Crystal; Symmetry; Functional; L* (CIELAB colour); Color coordinate a*; b* coordinate in CIELAB colour space; CIELAB chroma
La8PTe4S3; R-3m; r²SCAN+rVV10; 47; 4; -11; 11
Ca2Rh4Sn3Sb; P-4m2; DFT (r2SCAN); 78; 3; 12; 12
Ba2AgZn3Al4; P-4m2; DFT (r2SCAN); 79; 0.00; 2; 2
ScGaAl; P63/mmc; DFT (r2SCAN); 76; 6; -2; 6
Sc2Mg3Zr; P4/mmm; DFT (r2SCAN); 83; -5; 3; 6
SrAu3Zn2; P6/mmm; DFT (r2SCAN); 93; -9; 24; 25
Ba3In2Ge2; Immm; DFT (r2SCAN); 72; -1; -2; 2
CaYbAsBr; R3m; r²SCAN+rVV10; 55; -2; -6; 6